DFT results

tetragonal CsRhPb₄ intermetallic (P4/nbm, no. 125), (001) face / PBE / workfunction: 1.31 eV
LaIn2 (Imma), (001) surface / r²SCAN+rVV10 / workfunction: 2.87 eV
CoTiTe (F-43m), (110) surface, no spin / r²SCAN+rVV10 / workfunction: 4.05 eV
marcasite-type RuSb2 (Pnnm), (101) surface / r²SCAN+rVV10 / workfunction: 4.74 eV
cubic Laves phase SrIr₂, (111) face / PBE / workfunction: 2.40 eV
tetragonal ytterbium platinum silicide YbPt₂Si₂ (I4/mmm, no. 139), (100) face / r2SCAN / workfunction: 4.26 eV
hexagonal BaAu₂ intermetallic (P6/mmm, no. 191), (101̄1) face / r2SCAN / workfunction: 2.83 eV
orthorhombic zirconium niobium germanide ZrNbGe (Pnma, no. 62), (110) face / r2SCAN / workfunction: 3.81 eV
Pd9P (Cm), (010) surface / r2SCAN / workfunction: 4.56 eV
hexagonal Ba₃Ir₂Ga intermetallic (P6₃/mmc, no. 194), (112̄0) face / r2SCAN / workfunction: 2.46 eV
tetragonal praseodymium iron silicide PrFeSi₃ (I4mm, no. 107), (100) face, no spin / r2SCAN / workfunction: 3.98 eV
monoclinic yttrium iridium boride YIr₃B₂ (C2/m, no. 12), (201̄) face / r2SCAN / workfunction: 4.25 eV
CrB-type niobium monoboride, (001) face / PBE / workfunction: 3.45 eV [experiment: NbB (Cmcm): work function 3.61 eV (298 K)]
V-phase Sc₂AlSi₂, (100) face / r2SCAN / workfunction: 4.27 eV
La2Tl (I4/mmm), (112) surface / PBE / workfunction: 3.25 eV
B2 thorium monotelluride, (100) face / PBE / workfunction: 4.32 eV